Compound	Functional	Remark	Result
Mg2V2O7(001) grown on MgF2(100)	r2SCAN+rVV10	-	work of separation 1.01 J/m²; shortest distance across 1.86 Å; interface dipole -0.80 eV
Zr0.8Ta0.2O2.1 gate dielectric on GaN	r2SCAN with hybrid band edges	a learned potential made the glass; this method failed a lab check: barrier for electrons	electron barrier 1.347 eV